Computed values

carbon dioxide (Cc) by HSE06 => mean C-site bond distance (CN = 4) 1.385 Å
C3Si7 (Cm) by r²SCAN => mean C-site bond distance (CN = 4) 1.957 Å